Calculated properties

MoO(OH)* → MoO2* + H* on Mo(321) was studied in optB88-vdW//rev-vdW-DF2 (remark: this method puts whole depositions too far uphill), where its reaction energy (each species adsorbed separately) equals -1.38 eV. Within optB88-vdW//rev-vdW-DF2, the reaction C2H5* → CH3* + CH2* on Ru(10-11) (remark: not checked against measurements) is found to have a reaction energy (each species adsorbed separately) of -0.39 eV.